Calculated properties

ferroelectric orthorhombic HfO₂, Mg_Hf-Si_Hf associate, most stable geometry for each charge state by DD-r2SCAN (remark: not checked against measurements) => P_min (q = -2, E_F at VBM), lowest principal value of the elastic dipole tensor P_ij (P > 0 for expansion) -10.9 eV, median eigenvalue of P_ij for q = -2 and E_F = E_v (positive = lattice expansion) -5.0 eV, largest eigenvalue of the defect force-dipole tensor at charge -2, with the Fermi level at the valence band edge (positive when the defect expands the lattice) 6.1 eV
4H-SiC (space group P63mc), Al on C's site, in its lowest form at each charge by HSE06 (remark: the same atoms are lower as another defect; not checked against measurements) => lowest eigenvalue of the elastic dipole tensor in charge state 0 (positive for lattice expansion) 19.3 eV, middle principal value of the elastic dipole tensor P_ij at q = 0 (positive = expands the crystal) 28.7 eV, elastic dipole tensor, max. principal value (q = 0, > 0 for expansion) 31.3 eV